- tetragonal strontium hafnium oxide (I4/mcm, No. 140), substitutional Zr impurity at the Sr site (ZrSr), 1 in 8: LDA (remark: doubtful: it includes the strain energy of another functional's geometry) substitution energy 4.87 eV
- Cu2CdSnS2Se2 (Fmm2, No. 42), substitutional I impurity at the Se site (ISe), 1 in 8: PBEsol+D3(BJ) (remark: doubtful: it includes the strain energy of another functional's geometry) substitution energy 0.46 eV
- TiPtSe4, Ta substituting for Ti in a sheet, 1 in 6: PET-OMAD-S (machine-learned potential) substitution energy 0.90 eV
- HfMn4In (F-43m, No. 216), substitutional Ta impurity at the Hf site (TaHf), 1 in 4: r2SCAN+rVV10 substitution energy 0.80 eV
- W3MoS3Te5 (P1), Cl substituting for S (site 3 of 3), 1 in 6: r2SCAN+rVV10+SOC (remark: doubtful: it includes the strain energy of another functional's geometry) substitution energy 1.13 eV
- YCd2BiO6 (R3, No. 146), substitutional W impurity at the Bi site (WBi), 1 in 4: LAK (remark: doubtful: it includes the strain energy of another functional's geometry) substitution energy -4.97 eV
- 2H-niobium(IV) selenide (P63/mmc, No. 194), substitutional Te impurity at the Nb site (TeNb), 1 in 8: LDA (remark: doubtful: it includes the strain energy of another functional's geometry) substitution energy 3.92 eV
- hexagonal molybdenum(IV) telluride, substitutional Lu impurity at the Mo site (LuMo), 1 in 8: SCAN+rVV10 (remark: doubtful: it includes the strain energy of another functional's geometry) substitution energy -0.12 eV
- Y6Te3Se2 (C2/m, No. 12), substitutional P impurity at the Se site (PSe), 1 in 6: optPBE-vdW (remark: doubtful: it includes the strain energy of another functional's geometry) substitution energy -0.04 eV
- orthorhombic cadmium diphosphide, substitutional Ga impurity at the P site (GaP) (site 2 of 2), 1 in 16: r2SCAN+rVV10 substitution energy 1.30 eV
- Cd2Zn2SeTe3 (P3m1, No. 156), substitutional I impurity at the Te site (ITe) (site 2 of 3), 1 in 12: PBEsol substitution energy 0.44 eV
- Sn3Ge2Si7 (P3m1, No. 156), substitutional P impurity at the Si site (PSi) (site 7 of 7), 1 in 21: HSE06 (remark: doubtful: it includes the strain energy of another functional's geometry) substitution energy 0.19 eV
- PtIn5 (Fmmm, No. 69), substitutional Zn impurity at the In site (ZnIn) (site 2 of 3), 1 in 20: r2SCAN substitution energy 0.25 eV
- CuPtF6 (P-1, No. 2), substitutional Cr impurity at the Pt site (CrPt), 1 in 6: PBEsol substitution energy -5.27 eV
- NbCo4Ni (F-43m, No. 216), substitutional Ta impurity at the Nb site (TaNb), 1 in 4: r2SCAN+rVV10 substitution energy -0.12 eV
- AlBP2 (Pmn21, No. 31), substitutional Zn impurity at the Al site (ZnAl), 1 in 8: r2SCAN substitution energy 0.88 eV
- VRh3 (Pm-3m, No. 221), substitutional Ta impurity at the vanadium site (Ta_V), 1 in 8: r2SCAN substitution energy -0.81 eV
- Ti4Ni4Ge3Si5 (Pm), Co substituting for Ni (site 1 of 4), 1 in 8: vdW-DF2 (remark: doubtful: it includes the strain energy of another functional's geometry) substitution energy 0.10 eV
- wurtz-stannite Cu2CdSiS4, substitutional Ge impurity at the Si site (GeSi), 1 in 4: SevenNet-l3i5 (machine-learned potential) substitution energy 0.89 eV
- CsCl-type PdAl, substitutional Ga impurity at the Al site (GaAl), 1 in 16: r2SCAN substitution energy 0.68 eV
- V3Ga2N (P4132, No. 213), substitutional Cl impurity at the N site (Cl_N), 1 in 4: PBEsol substitution energy 3.08 eV
- ScHfPd6 (P63/mmc, No. 194), substitutional La impurity at the Sc site (LaSc), 1 in 4: HSE06 (remark: doubtful: it includes the strain energy of another functional's geometry) substitution energy 0.59 eV
- GdIrIn (P31m, No. 157), substitutional Rh impurity at the Ir site (RhIr) (next to 6 Gd and 3 In), 1 in 9: PBEsol substitution energy -0.14 eV
- B1 columbium carbide, substitutional Pt impurity at the Nb site (PtNb), 1 in 27: HSE06 (remark: doubtful) substitution energy 5.24 eV
- Ag3NO3Se (R3c), As substituting for N, 1 in 4: r2SCAN+D3(BJ)-ATM substitution energy -1.01 eV
- Zn2In2S5 (R3m), Ag substituting for Zn (site 1 of 2), 1 in 8: r2SCAN (remark: doubtful: it includes the strain energy of another functional's geometry) substitution energy 1.54 eV
- Pt5Se6Te4 (P-1, No. 2), substitutional As impurity at the Se site (AsSe) (site 2 of 3), 1 in 12: rev-vdW-DF2 (remark: doubtful: it includes the strain energy of another functional's geometry) substitution energy 0.13 eV
- stannite-type Cu2ZnGeTe4, substitutional Rh impurity at the Ge site (RhGe), 1 in 5: PBEsol (remark: doubtful) substitution energy 0.86 eV
- In2Ga3Sb5 (F222, No. 22), substitutional Ge impurity at the Ga site (GeGa) (site 2 of 2), 1 in 9: PBEsol+D3 (remark: doubtful: it includes the strain energy of another functional's geometry) substitution energy 0.98 eV
- TiPtTe4 (P-3m1, No. 164), substitutional Bi impurity at the Te site (BiTe) (next to 3 Ti), 1 in 16: BEEF-vdW substitution energy 1.06 eV
- zinc orthosilicate (I-42d, No. 122), substitutional Mn impurity at the Zn site (MnZn), 1 in 12: r2SCAN substitution energy -0.55 eV
- LaCuO3 (Imma, No. 74), substitutional Pd impurity at the Cu site (PdCu), 1 in 8: HSE06 (remark: doubtful: the cells may differ in a second way, such as a distortion that only some of them made, so their differences needn't come from the stated change) substitution energy -1.96 eV